Simulation summary

Compound	System	Theory	Remark	Apparent barrier (transition state vs. separated reactants) [eV]	ΔE‡ (from the adsorbed state) [eV]
amorphous SiO2 with 4.1 OH per nm²	reaction O-H* + Mo(NtBu)2(NMe2)2 → O-Mo(NtBu)2(NMe2)* + HNMe2 (Mo(NtBu)2(NMe2)2 = bis(tert-butylimido)bis(dimethylamido)molybdenum) at a full inhibitor layer of acetic acid (bound by AcOH + OH* → C2H3O2* + H2O; 3.4 per nm²), less one molecule per cell,, 1.45 nm² cell	ωB97M-V//r²SCAN+rVV10	not checked against measurements; an unconfirmed saddle; one patch of a glass that a learned potential made; the slab has a lower form	-0.80	0.26